According to hybrid DFT (HSE06), interstitial O near the interface of amorphous HfO2 on amorphous In2O3 (1.7 Å into the amorphous HfO2 from interface 2, bonded to 2 In + 1 O at charge +2, bonded to 2 Hf + 1 In at charge -2) (remark: one site in one model; not converged with the cell's size; its depth differs with its charge; this method missed its lab check) has a thermodynamic transition level ε(+2/0) relative to the valence band maximum of amorphous In2O3 of 1.57 eV, a trap depth below the conduction band of amorphous In2O3, +2/0 transition of 0.46 eV, a thermodynamic transition level ε(+2/0) relative to the valence band maximum of amorphous HfO2 of 1.59 eV and a trap depth below the conduction band of amorphous HfO2, +2/0 transition of 3.97 eV.